First-principles data

| crystal | symmetry | case | theory | remark | result |
|---|---|---|---|---|---|
| uncovered (111) face of iridium | - | O atom (bonded to C and Ti) of intact adsorbed Ti(OMe)4, coverage 0.98 per nm² | RPBE ΔSCF on r²SCAN+rVV10 geometries | not checked against measurements | core-level O 1s binding-energy shift (relative to O bonded to C and Ti in gaseous Ti(OMe)4, after adding the adsorbate-free surface's work function) -0.55 eV |
| BN | F4̄3m, no. 216 | complex formed by a B vacancy and interstitial H, charge -1, C1 but nearly C3v symmetry, local vibrational mode: the 2nd highest of 2, a bend or wag of H across its bond to N | RPBE at r²SCAN's lattice | may lie within the host's longitudinal optical band | mode frequency (harmonic) 1291 1/cm |
| cubic O₃Y₂ | - | Sb-for-Y substitution, in its lowest form at each charge | HSE06 | not checked against measurements | (0/+2) transition level above the valence band 3.18 eV; pressure coefficient of the (+2/0) transition level relative to the valence band maximum 35 meV/GPa; pressure derivative of the (+2/0) level depth below the conduction-band minimum -6 meV/GPa |
| Sc atom dissolved interstitially in amorphous Si₂N₂O | - | charge +2, Fermi level at mid-gap, mean over cells' lowest sites | r²SCAN+rVV10 on r²SCAN geometries | not checked against measurements; a learned potential made the glass; charge or spin leaves the guest in some cells; the guest binds to a flaw of the glass in some cells; the glass settled further in some cells | solution energy relative to bulk Sc -0.25 eV; E_sol vs. isolated Sc atom -4.45 eV |
| Pca2₁ HfO₂ with 6.25% Sc on cation sites, compensated by vacancies on 1.56% of O sites | - | (001) film at -1% biaxial strain, one quasi-random Hf30Sc2O63 cell, uniform polarization reversal with oxygen crossing the cation planes, through Pbcm | r²SCAN+rVV10 | - | V‡ per cation site 32.27 Å³; computed bandgap energy (at the transition state) 3.59 eV |
| the aqueous oxidation of the Ge-Ge bond of GeH(GeH3)2-GeH3 (a cluster model of germanium) by H2O2 with F⁻ | - | 3 further explicit waters, etchant at 1 mol/L, its parts already together, one-step oxidation | LC-ωPBE-D3(BJ)/SMD//B3LYP-D4 | this method missed its lab check | ΔG of the reactant complex vs. separated reactants (25 °C) 15.5 kJ mol⁻¹; ΔG‡ relative to separated reactants for 2 Ge-O bonds forming, Ge-Ge bond breaking, O-O bond breaking and H transfer, 25 °C 189.7 kJ mol⁻¹; Gibbs free energy change from the separated reactants to the product complex at 25 °C -310.5 kJ mol⁻¹ |
| a-In–Ga–Zn–O with cation ratio In:Ga:Zn = 1:2:1 | - | O atom (bonded to 2 In, 1 Ga and 1 Zn; 3.79 Å from the defect) at interstitial H (charge -1; as a hydroxyl; nearest metals In at 2.7 Å, In at 2.9 Å, Ga at 3.1 Å, Ga at 3.2 Å and In at 3.2 Å) | HSE06 on r²SCAN geometries | such values missed their lab check; a learned potential made the glass; metals trap two of the electrons, and in HSE06 such forms are almost never as stable as charge +1; includes a lasting rearrangement of the glass | C_Q(¹⁷O) -0.67 MHz |
| wurtzite AlN | P6₃mc, no. 186 | complex formed by a Mg-for-Al substitution and a S-for-N substitution, charge +1, spin 1/2, about Cs symmetry, nucleus: Mg with 4 N at 1.97 to 2.41 Å and 1 S at 2.35 Å, part of the defect, 2.12 Å from the atom with the most spin | HSE06 | - | ²⁵Mg nuclear quadrupole coupling constant -19.3 MHz; quadrupole asymmetry parameter 0.31; Voronoi atomic spin population ρ 0.028 electrons; net s-electron spin within the atom's projector augmented-wave sphere -0.001 electrons; p-projected spin magnetization within the atom's PAW sphere 0.008 electrons; integrated d spin density inside the atomic PAW sphere 0.005 electrons |
| ZrO₂ in the polar orthorhombic Pca2_1 structure with N substituted on 1.56% and H on 1.56% of the anion sites | - | stress-free, Zr32O62NH cell | r²SCAN+rVV10 | - | volume per cation 33.92 Å³; mean polar shift of the anions from ideal fluorite positions 0.286 Å |
| SiCl₄ adsorbate on Si-terminated Mo₃Si(110) bearing 11.8 N atoms nm⁻² | - | 1.35 nm² cell | rev-vdW-DF2 | the surface itself rearranges; the layer rearranges into a lower form than its reference; may include a further rebuilding of the surface | largest Cl-Si bond length inside the adsorbate 2.05 Å |
| GaN(101̄0) with 1 ML NH₂ atop surface Ga and 1 ML H atop surface N (one per site) | - | band of the symmetric N-H stretch of weakly hydrogen-bonded NH2 bonded to Ga (2 modes per cell) at the reacting site before the step N-H* + SiMe3(NMe2) → N-SiMe3* + HNMe2, 1.0 nm² cell | rev-vdW-DF2 | - | intensity-weighted band center in the harmonic approximation 3285 1/cm |
| clean In₀.₅Ga₀.₅As(110) | - | C atom (bonded to 2 C and N) of intact adsorbed aniline, coverage 0.69 per nm² | r²SCAN on r²SCAN+rVV10 geometries | the alloy is an ordered stand-in | ground-state Bader charge of C 0.28 e |
| Ru | P6₃/mmc, no. 194 | substitutional-interstitial Mo-C pair (Mo on the Ru site), 96-site supercell | RPBE on rescaled r²SCAN geometries | not checked against measurements | E_bind for the most energetically favourable geometry found (positive if bound) 0.191 eV |
| TiCl₃ adsorbed on the Si/Ti-terminated Ti₅Si₃(0001) surface | - | - | rev-vdW-DF2 | this method missed its lab check; the program warned about an electronic state | adsorption energy (negative values indicate binding) -4.34 eV; ΔE_f (vs. Ti(s), HCl(g), H₂(g)) -7.01 eV |
| HfO₂ | Pca2₁, no. 29 | complex formed by a Sr-for-Hf substitution and interstitial H, charge 0, spin 1/2, about C1 symmetry, nucleus: Hf with 7 O at 2.01 to 2.26 Å, 2.08 Å from the atom with the most spin | DD-PBE0 on HSE06 geometries | this charge is never the stable one; the electron may be partly the host's own | Voronoi atomic spin population ρ -0.013 electrons |
| MoSSe (S-Mo-Se upward) atop MoSSe (Se-Mo-S upward) in the stacking halfway from AbA BcB to AbA CaC | - | at -2% biaxial strain, sites lettered from the bottom, anions in capitals | r²SCAN+rVV10 | not checked against measurements | stacking energy relative to AbA BcB 14.70 meV per unit cell; vertical distance between the nearest atomic planes of adjacent layers 3.202 Å |
| bixbyite In2O3 | Ia-3 | interstitial N, net spin 1 μB at charge +4 and 0 μB at charge +3, in a metastable form at charge +3 | DD-r²SCAN | the same atoms are lower as another defect; such values missed their lab check | vertical transition energy for radiative electron capture, initial charge state +4 0.74 eV |
| AlH2Cp adsorbed on Al/Cu-terminated θ-CuAl2(101) | - | - | r²SCAN+rVV10//rev-vdW-DF2 | the same calculation in rev-vdW-DF2 missed its lab check | formation energy (against AlH2Cp(g)) -1.81 eV; ΔE_f (vs. Al(s), CH₄(g), H₂(g)) 5.60 eV |
| ordered In₀.₂₅Al₀.₇₅P | P4̄3m, no. 215 | K-for-In substitution, an ordered alloy | DD-RSH-CAM | - | shortest K–P separation, defect charge +3 3.03 Å; K off-site displacement, q = +3 0.95 Å; shortest K–P separation, defect charge +1 2.84 Å; K off-site displacement, q = +1 0.60 Å; shortest K–P separation, defect charge 0 2.80 Å; K off-site displacement, q = 0 0.57 Å |
| Si₀.₅Ge₀.₅(100) with OH on the Si atom and H on the Ge atom of every dimer, alternating sides along the row | - | band of the symmetric Mo-O stretch of O bonded to Mo (one mode per cell) at the reacting site after the step O-H* + MoO2Cl2 → O-MoO2Cl* + HCl, 1.2 nm² cell | PBEsol | one random arrangement of the alloy; the product may have lower forms | harmonic normal-mode frequency 970 1/cm |
| B1 MgO | - | complex formed by a Ga-for-Mg substitution and a Ti-for-Mg substitution, charge 0, spin 1/2, about C2v symmetry, nucleus: O with 4 Mg at 1.90 to 2.15 Å and 1 Ti at 2.05 Å, 2.05 Å from the atom with the most spin, mean of 2 alike | r²SCAN on HSE06 geometries | this charge is never the stable one; in a test radical the isotropic part was over 25% off the all-electron value | ¹⁷O Fermi contact term 15.8 MHz; anisotropic ¹⁷O hyperfine coupling constant b (A∥ = a + 2b) 3.21 MHz |
| cyclo[CH(O)CHCH₂CH₂CHCH](ads) + O(ads) → cyclo[CH(O)CHCHCH₂CHCH](ads) + OH(ads) on Rh(100) | - | - | harmonic transition-state theory on r²SCAN+rVV10//rev-vdW-DF2 | the same calculation in rev-vdW-DF2 missed its lab check on barriers; a lower minimum than the products' lies just after the saddle | log10 of the reverse rate coefficient in s⁻¹ per surface site at 300 °C, for unit coverages of the reacting species -3.5 |
| α-cristobalite SiO2(101) with 4.9 single silanols per nm² | - | band of the umbrella of CH3 bonded to O (2 modes per cell) at the reacting site after the step O-Hf(OMe)3* → O-HfH(OMe)2* + H2C=O (earlier: Hf(OMe)4 monomer binds at O-H and loses OMe as MeOH), 1.6 nm² cell | PBEsol | not checked against measurements; another conformer than in r2SCAN+rVV10; the product may have lower forms; rough, from few k-points | IR intensity per cell summed over both in-plane directions 3.1 km/mol |
| hexagonal La₂O₃ | - | complex formed by an Al-for-La substitution and a Zr-for-La substitution, charge +1, C1 but nearly Cs symmetry, local vibrational mode: the 4th highest of 4 found about its light atoms, mainly a stretch of O-Al | r2SCAN | its lab check passed, but had no case like this | mode frequency (harmonic) 632 1/cm; ω_harm (¹⁶O→¹⁸O, one O at 1.81 Å from defect Al) 616 1/cm |
| a-In–Ga–Zn–O with cation ratio In:Ga:Zn = 1:4:1 | - | O atom (bonded to 1 In and 2 Ga; 3.59 Å from the defect) at an O vacancy holding one H (charge -1; as H on metal; the missing O was bonded to 1 In and 2 Ga; nearest metals Ga at 1.8 Å, Ga at 2.0 Å, In at 2.5 Å, Zn at 3.3 Å and Ga at 3.4 Å) | r2SCAN | not checked against measurements; a learned potential made the glass; it may ionize in a larger cell; metals trap two of the electrons, and in HSE06 such forms are almost never as stable as charge +1; without the cell's charged background, about 0.2 eV higher per unit of positive charge; with the core hole its sign may differ | initial-state ΔBE(O 1s) vs. the O mean in the defect-free film -0.04 eV; initial-state O 1s core-level shift (CLS) from the same atom's binding energy in the pristine structure 0.00 eV |
| the reaction MoOCl3* + B* → MoOCl2* + BCl* on Mo(110) precovered with 23.2 B per nm² | - | 1.12 nm² cell | optB88-vdW//rev-vdW-DF2 | the same calculation in rev-vdW-DF2 missed its lab check on clean surfaces' barriers | energy barrier measured from the isolated adsorbed reactants 0.81 eV |
| SiH₂Cl₂ + CH₃C(O)OH → SiH₂ClOC(CH₃)(O) + HCl (gas-phase protonolysis) | - | - | ωB97X-D3(BJ) | - | entropy of activation at 298 K with respect to the free reactants (singlet channel, 1 bar standard state) -176.6 J/(mol K); ZPVE term in the enthalpy barrier for the singlet channel with respect to infinitely separated reactants 4.9 kJ mol⁻¹ |
| 4H-SiC | P63mc | Al on Si's site next to Cl on C's site, in its lowest form at each charge | HSE06 | not checked against measurements | formation energy change ΔE_form of the defect in charge state 0 for a -1.5% hydrostatic change in cell volume 318 meV; formation energy change ΔE_form of the defect in charge state 0 for a +1.5% hydrostatic change in cell volume -314 meV; ΔE_form (-2% biaxial strain, (001) plane, q = 0) 866 meV; ΔE_form (+2% biaxial strain, (001) plane, q = 0) -921 meV; ΔE_form (-1% strain, uniaxial stress ∥ [100], q = 0, most stable orientation) 142 meV; ΔE_form (+1% strain, uniaxial stress ∥ [100], q = 0, most stable orientation) -201 meV |
| an extra W atom in amorphous W36Si14N50 | - | relaxed from the largest voids, mean over sites | RPBE on r²SCAN geometries | not checked against measurements; a learned potential made the glass; an estimate, as the glass settled further at some sites | solution energy relative to bulk W 0.94 eV |
| a-In–Ga–Zn–O with cation ratio In:Ga:Zn = 4:1:1 | - | metal with a share of the trapped electrons at an O vacancy holding one H (charge -1; with two electrons trapped on metals) | HSE06 ΔSCF on r²SCAN geometries | not checked against measurements; a learned potential made the glass; without the cell's charged background, about 0.2 eV higher per unit of positive charge; most sites may ionize in a larger cell; some sites aren't minima in HSE06; some sites include a lasting rearrangement of the glass; most sites are probably less stable than at charge +1 | average In 3d chemical shift for indium bonded to 3 O (5 sites, relative to the mean indium binding energy in the defect-free film) -0.21 eV; average In 3d chemical shift for indium bonded to 4 O (18 sites, relative to the mean indium binding energy in the defect-free film) -0.40 eV; relative In 3d binding energy (In mean in the defect-free film set to zero), mean across the 4 sites with 4 O + 1 H coordination -0.22 eV; average In 3d chemical shift for indium bonded to 5 O (4 sites, relative to the mean indium binding energy in the defect-free film) -0.25 eV |
| Ga₂O₃ in the amorphous state | - | O atom (bonded to 3 Ga; 3.83 Å from the defect) at interstitial H (charge +1; as a hydroxyl; nearest metals Ga at 2.4 Å, Ga at 2.7 Å, Ga at 3.1 Å, Ga at 3.3 Å and Ga at 3.3 Å) | LAK on r²SCAN geometries | such values missed their lab check; a learned potential made the glass | C_Q(¹⁷O) -5.31 MHz |
| tetragonal (P42/nmc) HfO2 with Mg on 3.12% of the cation sites and Mo on 3.12% of the cation sites | - | stress-free, one quasi-random Hf30MgMoO64 cell | LDA | the same calculation in r2SCAN+rVV10 missed its lab check; the cell is held, and may deform if free | average low-frequency dielectric constant at constant strain 50.3; lowest principal clamped static permittivity ε^S 19.7; intermediate principal static dielectric constant (strain-clamped) 58.4; largest principal static dielectric constant at fixed strain 72.8 |